DFT results

Cs2MgO6P2 (R-3m, rhombohedral) was studied in evGW0, where its calculated energy gap equals 8.14 eV.
Cd3S2Se (Fdd2, orthorhombic) was studied in r²SCAN, of the electrons alone, at long wavelengths, where its double refraction equals 0.003 and its optical refractive index equals 2.414.